- Co, thin film exposing the (111) face, approximately 8 Å thick, with Au on the outermost Co sites: DFT (PBEsol) average nearest-neighbor distance 2.405 Å, thickness between the outermost atoms 6.888 Å, nearest-neighbour distance from a substitution site to the rest of the slab 2.872 Å
- NiAgAl2 (R3m), (11-20) surface, 5.7 Å film: DFT (PBE) average nearest-neighbor distance 2.511 Å, film thickness (nucleus to nucleus) 4.338 Å, shortest interatomic distance d_min 2.319 Å